First-principles data

formula  symmetry  case  functional  remark  result  experiment
Ru₅Pt₄  I4/mmm, no. 139  (110) surface, t_film = 11.5 Å  HSE06  -  calculated band-gap energy 0.0 eV  -
Fe₃GaAl₂  P4/mmm, no. 123  (101) surface, t_film = 10.8 Å  PET-OMat-S (machine-learned potential)  -  γ_surf 1.9 J/m2  -
ordered Ge₀.₅Si₀.₅O₂  Cc, no. 9  -  r2SCAN  -  electron band mass 0.51 m0  -
Pt2CuGa  I4/mmm  (100) surface, 6.0 Å film  PET-MAD-S 1.6 (machine-learned potential)  -  γ_surf 1.8 J/m2  -
Mg₂In₉Sn  P4/mmm, no. 123  Ca on the Mg site (CaMg), substituted fraction x = 1/4  HSE06  -  electronic density of states near the Fermi level (within about 0.4 eV) 0.402 states/eV per atom  -
Ti₃FeRh₂  P4/mmm, no. 123  (101) surface, t_film = 8.4 Å  HSE06  -  calculated band-gap energy 0.0 eV  -
InGa₄P₃NSb  Cm, no. 8  -  PBEsol  -  ΔE_f -0.2 eV atom⁻¹  -
orthorhombic perovskite LaMnO₃  -  Ni on the Mn site (NiMn), substituted fraction x = 1/8  r2SCAN  -  substitutional energy 1.8 eV  -
Ca₃AgIn₂  P4/mmm, no. 123  (110) surface, t_film = 13.1 Å  vdW-DF-cx  doubtful: it includes the strain energy of another functional's geometry  γ_surf 0.8 J/m2  -
Pu₄O₄I₃Cl  I4mm, no. 107  -  PBEsol  -  V/N 23 A^3/atom  -
Sc2Cu2Sn  P4/mbm  (100) surface, 10.6 Å film  r2SCAN+SOC  doubtful  electronic density of states near the Fermi level (within about 0.2 eV) 0.716 states/eV per atom  -
stannite Cu₂ZnSnS₄  -  -  HSE06  -  cell parameter a 5.432 Å; unit cell dimension c 10.95 Å  a = 5.427, c = 10.848 Å (kesterite, powder, X-ray diffraction)